Calculated properties

According to LC-ωPBE-D3(BJ)/SMD//B3LYP-D4, the Ge–H oxidation reaction between the germanium model cluster Ge(GeH3)2F-H and H2O2 in water (1 M etchant plus 3 more explicit water molecules, one-step oxidation channel, not the lowest channel identified) (remark: this method missed its lab check; ωB97M-V's barriers for Ge and SiGe are far above those from measured etch rates) has an overall free-energy barrier ΔG‡ (25 °C, largest climb from the reactants or any earlier minimum) of 171.2 kJ/mol.

According to r²SCAN-D4/SMD//B3LYP-D4, Si–O bond cleavage in the low-k organosilicate cluster model Si(CH3)2(OH)–OSi(OH)3 by two HF molecules in aqueous solution (reactants plus 3 explicit H2O, preformed etchant complex conc. 1 M, associative mechanism) (remark: this method missed its lab check) has an overall free-energy barrier ΔG‡ (25 °C, largest climb from the reactants or any earlier minimum) of 63.6 kJ/mol and a log10 k (Eyring, per bond, k in s⁻¹, 25 °C, 1 M preassociated etchant) of 1.6.

According to r²SCAN-D4/SMD//B3LYP-D4, the Si-N bond-breaking reaction in wet etching of silicon nitride (modeled as a Si(NH2)(OH)2-NHSiH3 cluster) by aqueous HF2⁻ with NH4⁺ (reactants plus 3 explicit H2O, preformed etchant complex conc. 1 M, associative mechanism, alt. to lowest path found) (remark: this method missed its lab check; ωB97M-V's Si-N barriers are far below those from measured etch rates) has an overall free-energy barrier ΔG‡ (25 °C, largest climb from the reactants or any earlier minimum) of 56.4 kJ/mol.

According to LC-ωPBE-D3(BJ)/SMD//B3LYP-D4, the aqueous cleavage of the Sn-O bond of Sn(OH)3-OSn(OH)3 (a cluster model of SnO2) by water (6 further explicit waters, in pure water, hydrolysis) (remark: this method missed its lab check; a structure keeps a stray imaginary mode; the metal has fewer neighbors than in many solids, so may react far more easily than its film; the metal may hold too few waters; ωB97M-V's barriers on metals are below measured ones; forms with a further bridge, which can be much lower, were left out) has an overall free-energy barrier ΔG‡ (25 °C, largest climb from the reactants or any earlier minimum) of 57.5 kJ/mol and a log10 of the Eyring rate constant per bond (s⁻¹) in pure water at 25 °C of 2.7.

At the ωB97M-V/C-PCM//B3LYP-D4 level, Ga–O bond cleavage in Ga(OH)2(H2O)-OGa(OH)2(H2O) (a cluster model of Ga2O3) by HF2⁻ in aqueous solution (microsolvated by 3 extra waters, 1 mol/L etchant, metal binds the entering ligand first) (remark: this method missed its lab check; the metal has fewer neighbors than in many solids, so may react far more easily than its film; the metal may hold too few waters; ωB97M-V's barriers on metals are below measured ones; forms with a further bridge, which can be much lower, were left out) shows an overall free-energy barrier ΔG‡ (25 °C, largest climb from the reactants or any earlier minimum) of 20.3 kJ/mol and a log10 of the reaction rate per bond in 1/s from the Eyring equation at 25 °C with 1 M etchant of 9.2.

At the ωB97M-V/C-PCM//B3LYP-D4 level, OH⁻ + N(CH3)4⁺ cleavage of the B-O bond, borosilicate glass cluster model B(OH)F-OSi(OH)3, in water (reactants plus 3 explicit H2O, preformed etchant complex conc. 1 M, associative mechanism) (remark: this method missed its lab check) shows an overall free-energy barrier ΔG‡ (25 °C, largest climb from the reactants or any earlier minimum) of 62.7 kJ/mol and a log10 k (Eyring, per bond, k in s⁻¹, 25 °C, 1 M preassociated etchant) of 1.8.

At the r²SCAN-D4/SMD//B3LYP-D4 level, the aqueous cleavage of the Si-C bond of Si(OSiH3)(OH)2-CH3 (a cluster model of a low-k organosilicate) by water (helped by NH3) (3 further explicit waters, etchant at 1 mol/L, associative path) (remark: this method missed its lab check) shows an overall free-energy barrier ΔG‡ (25 °C, largest climb from the reactants or any earlier minimum) of 141.0 kJ/mol and a log10 of the reaction rate per bond in 1/s from the Eyring equation at 25 °C with 1 M etchant of -11.9.

According to r²SCAN-D4/SMD//B3LYP-D4, the aqueous cleavage of the Ta-O bond of TaO(OH)2-OTaO(OH)2 (a cluster model of Ta2O5) by water (1 further explicit water, in pure water, hydrolysis) (remark: this method missed its lab check; rough, as its top isn't a saddle; the metal has fewer neighbors than in many solids, so may react far more easily than its film; the metal may hold too few waters; ωB97M-V's barriers on metals are below measured ones; forms with a further bridge, which can be much lower, were left out) has an overall free-energy barrier ΔG‡ (25 °C, largest climb from the reactants or any earlier minimum) of 54.3 kJ/mol and a log10 of the Eyring rate constant per bond (s⁻¹) in pure water at 25 °C of 3.3.

At the r²SCAN-D4/SMD//B3LYP-D4 level, the aqueous cleavage of the Si-N bond of Si(OH)3-NH2 (a cluster model of silicon nitride) by HF (4 further explicit waters, etchant at 1 mol/L, associative path) (remark: this method missed its lab check; ωB97M-V's Si-N barriers are far below those from measured etch rates) shows an overall free-energy barrier ΔG‡ (25 °C, largest climb from the reactants or any earlier minimum) of 15.8 kJ/mol and a log10 of the reaction rate per bond in 1/s from the Eyring equation at 25 °C with 1 M etchant of 10.0.

At the ωB97M-V/C-PCM//B3LYP-D4 level, the aqueous cleavage of the Si-Ge bond of Si(GeH3)2(OH)-GeH3 (a cluster model of SiGe) by water (helped by NH3) (3 further explicit waters, etchant at 1 mol/L, direct path with no adduct) (remark: this method missed its lab check; ωB97M-V's barriers for Ge and SiGe are far above those from measured etch rates) shows an overall free-energy barrier ΔG‡ (25 °C, largest climb from the reactants or any earlier minimum) of 54.2 kJ/mol and a log10 of the reaction rate per bond in 1/s from the Eyring equation at 25 °C with 1 M etchant of 3.3.

According to ωB97M-V/SMD//B3LYP-D4, Si–N bond cleavage by aqueous H2PO4⁻ in the silicon nitride cluster model Si(NH2)(OH)2-NH2 (microsolvated by 3 extra waters, 1 mol/L etchant, associative route) (remark: this method missed its lab check; ωB97M-V's Si-N barriers are far below those from measured etch rates) has an overall free-energy barrier ΔG‡ (25 °C, largest climb from the reactants or any earlier minimum) of 27.7 kJ/mol, a log10 of the reaction rate per bond in 1/s from the Eyring equation at 25 °C with 1 M etchant of 7.9 and a log k_2 (Eyring, per bond, k_2 in M⁻¹ s⁻¹, 25 °C, infinite dilution) of 7.9.

According to r²SCAN-D4/SMD//B3LYP-D4, hydrolysis of the Ge–O bond of Ge(OH)3-OSiH3 (a cluster model of SiGe oxide) in aqueous solution (model with 2 extra explicit waters, reacting associatively in pure water) (remark: this method missed its lab check) has an overall free-energy barrier ΔG‡ (25 °C, largest climb from the reactants or any earlier minimum) of 41.6 kJ/mol and a log10 of the Eyring rate constant per bond (s⁻¹) in pure water at 25 °C of 5.5.

At the r²SCAN-D4/SMD//B3LYP-D4 level, the aqueous oxidation of the Si-Ge bond of SiH2(GeH3)-GeH3 (a cluster model of SiGe) by HO2⁻ (2 further explicit waters, etchant at 1 mol/L, multistep oxidation) (remark: this method missed its lab check; ωB97M-V's barriers for Ge and SiGe are far above those from measured etch rates) shows an overall free-energy barrier ΔG‡ (25 °C, largest climb from the reactants or any earlier minimum) of 32.6 kJ/mol and a log10 of the reaction rate per bond in 1/s from the Eyring equation at 25 °C with 1 M etchant of 7.1.

At the DLPNO-CCSD(T)/CBS//B3LYP-D4 plus ωB97M-V/SMD solvation level, the aqueous cleavage of the Si-C bond of Si(OH)3-CH3 (a cluster model of a low-k organosilicate) by water (4 further explicit waters, in pure water, an alternative to the lowest path found, dissociative path) (remark: this method missed its lab check; rough, as a constrained structure stands in for a saddle) shows an overall free-energy barrier ΔG‡ (25 °C, largest climb from the reactants or any earlier minimum) of 220.0 kJ/mol.

According to LC-ωPBE-D3(BJ)/SMD//B3LYP-D4, the aqueous-phase oxidation of GeH3-SiH3 at its Ge-Si bond by a peracetic acid/HF mixture (SiGe cluster model) (3 extra waters included explicitly, relative to the preassociated etchant at 1 M, single-step oxidation path) (remark: this method missed its lab check; ωB97M-V's barriers for Ge and SiGe are far above those from measured etch rates) has an overall free-energy barrier ΔG‡ (25 °C, largest climb from the reactants or any earlier minimum) of 138.0 kJ/mol and a log10 k (Eyring, per bond, k in s⁻¹, 25 °C, 1 M preassociated etchant) of -11.4.

According to r²SCAN-D4/SMD//B3LYP-D4, Ti–N bond breaking by H2PO4⁻(aq) in the Ti(OH)3-NHTi(OH)3 cluster model of an oxidized Ti nitride surface (microsolvated by 3 extra waters, 1 mol/L etchant, metal binds the entering ligand first) (remark: this method missed its lab check; a lower path may exist; another path, with a much lower barrier, may be taken instead; the metal has fewer neighbors than in many solids, so may react far more easily than its film; the metal may hold too few waters; ωB97M-V's barriers on metals are below measured ones; forms with a further bridge, which can be much lower, were left out) has an overall free-energy barrier ΔG‡ (25 °C, largest climb from the reactants or any earlier minimum) of 30.2 kJ/mol and a log10 of the reaction rate per bond in 1/s from the Eyring equation at 25 °C with 1 M etchant of 7.5.